{"formula": "trigonal HfTiInN", "sg": "P-3m1", "xc": "PET-MAD-S 1.6 (machine-learned potential)", "lowest zone-center optical phonon frequency (negative if imaginary) [cm-1]": 58.83}